Computed values

compound	symmetry	system	functional	lowest q = 0 optical phonon frequency ν_opt (minus sign if imaginary) [1/cm]
ScGaAl2N4	P-42m, no. 111	+3.6% equibiaxial strain in (001), other strain components zero	PW91	199.3